Computed values

| Compound | Space group | Theory | Remark | Result |
|---|---|---|---|---|
| CdCl2-type CoCl2 | - | rev-vdW-DF2 | not checked against measurements; open d shells are described poorly without a U | ΔH_f(298 K) from Co(s) and Cl2(g, 1 bar), harmonic approximation -0.695 eV per atom |
| cubic titanium bromide (TiBr4) | Pa-3, #205 | r2SCAN+rVV10//rev-vdW-DF2 | not checked against measurements | ΔH_f(298 K) from Ti(s) and Br2(g, 1 bar), harmonic approximation -1.567 eV per atom |
| rhombohedral B6P | R-3m, #166 | optB88-vdW//rev-vdW-DF2 | not checked against measurements | enthalpy of formation at 298 K from α-boron and black phosphorus (harmonic approximation) -0.303 eV per atom |
| pyrite-type PtP2 | Pa-3 | r2SCAN+rVV10//rev-vdW-DF2 | not checked against measurements | formation enthalpy at 298 K including harmonic vibrational contributions, with solid Pt and black phosphorus as reference states -0.794 eV per atom |
| orthorhombic Zr3N4 | - | optB88-vdW//rev-vdW-DF2 | not checked against measurements | ΔH_f(298 K) from Zr(s) and N2(g, 1 bar), harmonic approximation -1.776 eV per atom |
| monoclinic vanadium bromide (VBr2) | C2/m, #12 | rev-vdW-DF2 | not checked against measurements; open d shells are described poorly without a U | ΔH_f(298 K) from V(s) and Br2(g, 1 bar), harmonic approximation -1.044 eV per atom |
| ZnCl2 | P42/nmc | rev-vdW-DF2 | not checked against measurements; has imaginary modes | ΔH_f(298 K) from Zn(s) and Cl2(g, 1 bar), harmonic approximation -1.266 eV per atom |
| delta-NbH2 | - | optB88-vdW//rev-vdW-DF2 | not checked against measurements | ΔH_f(298 K) from Nb(s) and H2(g, 1 bar), harmonic approximation -0.211 eV per atom |
| epsilon-ZrH2 | I4/mmm, #139 | r2SCAN+rVV10//rev-vdW-DF2 | not checked against measurements | ΔH_f(298 K) from Zr(s) and H2(g, 1 bar), harmonic approximation -0.635 eV per atom |
| monoclinic copper phosphide (Cu2P7) | C2/m, #12 | RPBE//rev-vdW-DF2 | not checked against measurements | formation enthalpy at 298 K including harmonic vibrational contributions, with solid Cu and black phosphorus as reference states -0.137 eV per atom |
| rock-salt TiN | Fm-3m | optB88-vdW//rev-vdW-DF2 | not checked against measurements | ΔH_f(298 K) from Ti(s) and N2(g, 1 bar), harmonic approximation -1.931 eV per atom |
| B2 RuAl | Pm-3m | optB88-vdW//rev-vdW-DF2 | - | heat of formation at 298 K from harmonic phonons -0.647 eV per atom |
| CsCl-type IrAl | - | optB88-vdW//rev-vdW-DF2 | - | heat of formation at 298 K from harmonic phonons -0.946 eV per atom |
| hexagonal nickel phosphide (Ni5P4) | P63mc, #186 | r2SCAN+rVV10//rev-vdW-DF2 | not checked against measurements | formation enthalpy at 298 K including harmonic vibrational contributions, with solid Ni and black phosphorus as reference states -0.514 eV per atom |
| hexagonal copper iodide (CuI) | P63mc, #186 | RPBE//rev-vdW-DF2 | not checked against measurements | ΔH_f(298 K) from Cu(s) and I2(g, 1 bar), harmonic approximation -0.143 eV per atom |
| monoclinic tantalum fluoride (TaF5) | C2/m, #12 | RPBE//rev-vdW-DF2 | not checked against measurements; has imaginary modes | ΔH_f(298 K) from Ta(s) and F2(g, 1 bar), harmonic approximation -3.119 eV per atom |